First-principles data

According to r2SCAN, a substitutional Al impurity at the N site (Al(N)) in MoN (molybdenum mononitride) in Pnma has a partial charge on aluminum from Bader analysis of 1.57 e, an Al magnetic moment of 0.0 μB, a trace of the relaxation volume tensor of 11.6 Å³, a shortest Al-Mo interatomic distance of 2.32 Å and a shortest Al-N interatomic distance of 2.85 Å. According to ωB97X-D3(BJ), gaseous FeBr(CO)4 (name: bromotetracarbonyliron) has a spin population of each coordinated CO from Hirshfeld analysis of 0.01.